## PtAl (P213), interstitial C
r2SCAN + defect scattering theory results
remark: not checked against measurements; only the initial slope, as a whole at.% may add far less; may not be converged with the cell's size
Δρ_0/c in the dilute limit: 148 μΩ cm per at.%

## Al3Lu (Pm-3m), Al monovacancy (V_Al)
RPBE + defect scattering theory results
remark: not checked against measurements
Δρ_0/c in the dilute limit: 11.4 μΩ cm per at.%

## Ru (P63/mmc), Pt on Ru's site
r2SCAN + defect scattering theory results
average residual resistivity per at.% over crystal directions, dilute limit: 1.24 μΩ cm per at.%
dilute-limit defect resistivity per at.% for current along a: 1.35 μΩ cm per at.%
residual resistivity increase per at.% of defects along [001], dilute limit: 1.00 μΩ cm per at.%

## Mo3Al (Pm-3n), Al-site Mg (Mg_Al)
r2SCAN + defect scattering theory results
remark: not checked against measurements
Δρ_0/c in the dilute limit: 0.927 μΩ cm per at.%

## Rh2Si (Pnma), off-center N on the Rh site, the 4c Rh site whose nearest neighbor is Si at 2.39 Å
LAK + defect scattering theory results
remark: not checked against measurements
average residual resistivity per at.% over crystal directions, dilute limit: 61.3 μΩ cm per at.%

## tantalum trialuminide (Al3Ta) (I4/mmm), Al monovacancy (V_Al), the 2b Al site, D022 structure
LAK + defect scattering theory results
remark: not checked against measurements; only the initial slope, as a whole at.% may add far less; spin-orbit coupling would change it
average residual resistivity per at.% over crystal directions, dilute limit: 73.5 μΩ cm per at.%

## Al5W (P6_322), W interstitial (W_i)
LAK + defect scattering theory results
remark: not checked against measurements; only the initial slope, as a whole at.% may add far less; a host atom left its site as it relaxed; may depend on the cell's size
average residual resistivity per at.% over crystal directions, dilute limit: 66.3 μΩ cm per at.%

## Ru2Al3 (I4/mmm), Cl at an interstitial site (Cl_i)
PBEsol + defect scattering theory results
remark: not checked against measurements
average residual resistivity per at.% over crystal directions, dilute limit: 56.0 μΩ cm per at.%